compound & symmetry & system & functional & remark & result & lab value \\
\hline
orthorhombic Li2AgCl3 & Immm, #71 & - & r²SCAN & - & mean electron effective mass 0.46 electron masses & - \\
CdMgS2 & Pmn21 & +2.4% uniaxial strain along [001] & r²SCAN & - & volume 24.1 Å³ per atom & - \\
hexagonal ZrNi2In3 & P6/mmm, #191 & - & r2SCAN+rVV10 & - & density of states within about 0.2 eV of the Fermi level 0.490 states/eV per atom & - \\
cubic ordered Ge0.125Si0.875 & P-43m, #215 & - & mTASK & - & calculated band gap 1.06 eV & - \\
tetragonal Mg6GaSn & P4/mmm, #123 & - & GGA-PBEsol & without LO-TO splitting & highest zone-center phonon frequency 262 cm⁻¹ & - \\
trigonal In3AlP2As2 & P3m1, #156 & -1.5% [1-100] uniaxial strain & RS-DDH+SOC & - & calculated band gap 0.90 eV & - \\
tetragonal Cu2Co2PtNi & P4/mmm, #123 & +0.5% biaxial strain parallel to (001) & SevenNet-l3i5 (machine-learned potential) & - & lowest optical phonon at the zone centre (negative if imaginary) 77.54 cm⁻¹ & - \\
Sn2Si2CGe3 & Amm2 & -1.5% uniaxial strain along [001] & HSE & without LO-TO splitting & highest zone-center phonon frequency 549 cm⁻¹ & - \\
orthorhombic Rh3PtAl4 & Pmmm, #47 & - & HSE12 & - & density of states within about 0.2 eV of the Fermi level 0.161 states/eV per atom & - \\
triclinic ZnIn2S2Se2 & P1, #1 & - & GGA-PBEsol & doubtful & static dielectric constant 10.7 & - \\
HfW2TiO8 & Cmmm & on the lattice of HfZr2TiO8 & LDA & - & calculated band gap 0.00 eV & - \\
hexagonal Ti4AlO2S & P-6m2, #187 & - & MACE-MPA-0 (machine-learned potential) & doubtful: it relaxed to a cell whose proportions differ from the given one's by over 8% & formation energy -1.67 eV per atom & - \\
cubic MgSnTe & F-43m, #216 & - & PET-MAD-S 1.6 (machine-learned potential) & - & volume 31.8 Å³ per atom & - \\
tetragonal ordered ZnS0.8Te0.2 & I-4m2, #119 & - & r2SCAN+D3(BJ) & - & mean electron effective mass 0.19 electron masses & - \\
rhombohedral cadmium(II) sulfide (CdS) & R3m, #160 & - & MS-B86bl & - & calculated smallest direct gap 1.469 eV & CdS (wurtzite, P63mc): band gap = 2.42 eV (at Γ) \\
NaSr2InI2Br4 & P1 & at 2 GPa & r²SCAN & - & calculated band gap 3.32 eV & - \\
tetragonal ordered Mg0.5Zn0.5Zr & P4mm, #99 & - & r2SCAN+SOC & - & formation energy -0.12 eV per atom & - \\
orthorhombic V3Cr7W2 & Immm, #71 & - & SevenNet-0 (machine-learned potential) & - & formation energy -0.16 eV per atom & - \\
monoclinic MgBe3H4F4 & C2, #5 & - & GGA-PBEsol & - & formation energy -1.62 eV per atom & - \\
KNa2VO4 & I-42m & at 2.5 GPa & LDA+U & without LO-TO splitting & highest zone-center phonon frequency 842 cm⁻¹ & - \\
MgHgBeS3 & Imm2 & -1.5% biaxial strain in the (001) plane & HSE & - & longest distance from Hg to its first shell of neighbours 2.531 Å; strain normal to the (001) plane 1.643 % & - \\
trigonal Sc3InAl2N6 & P3m1, #156 & - & HISS & - & calculated smallest direct gap 3.105 eV & - \\
monoclinic Cd3HgSSeTe2 & Cm, #8 & - & r²SCAN & - & formation energy -0.54 eV per atom & - \\
orthorhombic ZrHfNiSi3 & Amm2, #38 & - & r²SCAN & - & lattice constant a 3.651 Å; lattice constant b 3.746 Å; lattice constant c 14.24 Å; density 7.035 g/cm³; mean distance to the nearest neighbour 2.542 Å & - \\